Calculated properties

[GGA-PBEsol] TiPdGe [Pnma]: ΔEf = -0.79 eV atom⁻¹
[r²SCAN] AlInB4 [Pmma], 2/2 SL: ΔEf = 0.35 eV atom⁻¹
[r2SCAN+D3(BJ)] SrCaPd2Ga [P2], 2/2 SL (remark: doubtful: it includes the strain energy of another functional's geometry): ΔEf = -0.74 eV atom⁻¹
[rVV10] B82-Zr2Al [P63/mmc] (remark: doubtful: it includes the strain energy of another functional's geometry): ΔEf = -0.35 eV atom⁻¹
[LDA] HfPdSi [Pnma] (remark: doubtful: it includes the strain energy of another functional's geometry): ΔEf = -1.04 eV atom⁻¹
[PET-MAD-S 1.6 (machine-learned potential)] Ti2W2C3 [C2/m]: ΔEf = -0.64 eV atom⁻¹
[PET-MAD-S 1.6 (machine-learned potential)] SrCaAgMg [Pm], 1 + 1 superlattice: ΔEf = -0.14 eV atom⁻¹
[vdW-DF] HfI2Cl [Ama2] (remark: doubtful: it includes the strain energy of another functional's geometry): ΔEf = -1.48 eV atom⁻¹
[r²SCAN] VCrSnC [P-3m1] (remark: doubtful): ΔEf = -0.19 eV atom⁻¹
[vdW-DF2] Cd2HfAlPd4 [P4/nmm], 2/2 SL (remark: doubtful: it includes the strain energy of another functional's geometry): ΔEf = -0.45 eV atom⁻¹
[revTPSS] CrV2C [Cmcm] (remark: doubtful: it includes the strain energy of another functional's geometry): ΔEf = -0.27 eV atom⁻¹
[r²SCAN] LuScSe4 [P4mm], 3 + 3 superlattice: ΔEf = -1.54 eV atom⁻¹